Calculated properties

With DFT-r2SCAN, we obtain for CaAl (Cmcm) a field gradient Vzz (Ca) of -1.53 ×10²¹ V/m², a field gradient's asymmetry (Ca) of 0.31, a quadrupole coupling size (Ca) of 1.51 MHz and a highest NQR line (Ca) of 0.319 MHz.

With DFT-r2SCAN, we obtain for intermetallic Zr2GaAl3 (R-3m) a states at the Fermi level per eV per atom of its element (Zr 4d) of 0.51, a states at the Fermi level per eV per atom of its element (Ga 4s) of 0.004, a states at the Fermi level per eV per atom of its element (Ga 4p) of 0.029 and a states at the Fermi level per eV per atom of its element (Al 3p) of 0.022.

Calculations on Ba2ErInS5 (barium erbium indium sulfide) (Cmc2_1) with r2SCAN+rVV10 shifted to the HSE06 gap (remark: 4f levels left out) yield an onset of direct absorption at 1 per μm of 2.85 eV, a theoretical onset above band gap of 0.10 eV, an onset of direct absorption at 10 per μm of 3.94 eV, a direct absorption at 589 nm of 0.00 per μm and an efficiency of an ideal solar cell 0.5 μm thick by direct absorption of 6.2 %.

With r2SCAN+SOC, we obtain for CsK2SbF6 (R3) a valence spin splitting of 2 meV and a conduction spin splitting of 0.00 meV.

With DFT-r2SCAN, we obtain for intermetallic Mg3Au7 (C2/m) a permittivity at 633 nm (ε1) of -16 and a permittivity at 633 nm (ε2) of 11.

With DFT-r2SCAN, we obtain for Co4Ni (I4/m) a permittivity at 633 nm (ε1) of -10 and a permittivity at 633 nm (ε2) of 20.

Calculations on Cu2ZrTeSeS (C2/m) with DFT-r2SCAN yield a field gradient Vzz (Zr) of 3.95 ×10²¹ V/m², a field gradient's asymmetry (Zr) of 0.51, a quadrupole coupling size (Zr) of 16.8 MHz, a highest NQR line (Zr) of 4.82 MHz, a field gradient Vzz (Te) of -16.0 ×10²¹ V/m² and a field gradient's asymmetry (Te) of 0.65.

With r2SCAN+rVV10, we obtain for CuIn2Te4 (copper indium telluride) (C2/m) a reflectance (450 nm) of 41 %, a reflectance (550 nm) of 37 %, a reflectance (633 nm) of 34 % and a reflectance (650 nm) of 34 %.